Computed values

## tetragonal In₂Co in I4/mcm, no. 140
DFT (LDA) results
electronic density of states near the Fermi level (within about 0.4 eV): 0.720 states/eV per atom

## tetragonal GaZn₂Ir₄Ti in P4/mmm, no. 123, neutral Ti vacancy defect, supercell size: 32 atoms
DFT-r2SCAN results
electronic density of states near the Fermi level (within about 0.4 eV): 0.342 states/eV per atom

## rhombohedral Pt₃Y₈PSe₄ in R3̄m, no. 166, neutral Y vacancy defect (next to 3 Pt and 3 Se), supercell size: 32 atoms
DFT-HSE06 results
electronic density of states near the Fermi level (within about 0.4 eV): 0.465 states/eV per atom

## Mg5Ag6Al in C2/m, neutral Mg vacancy (site 1 of 3), 24-atom cell
DFT (LDA) results
electronic density of states near the Fermi level (within about 0.4 eV): 0.275 states/eV per atom